Calculations on In3GaAlAs5 [R3m] with r²SCAN yield a hole mass (harmonic mean over directions) of 0.085 m_e.
Calculations on orthorhombic Rb2Li2ZnCdSe4 [C222, No. 21] with GGA-PBEsol yield a hole mass (harmonic mean over directions) of 0.556 m_e, a shear modulus (Hill average) of 15.42 GPa, a Young's modulus (Hill average) of 38.68 GPa, a Poisson's ratio (Hill average) of 0.255 and a longitudinal speed of sound in a polycrystal of 3.211 km/s.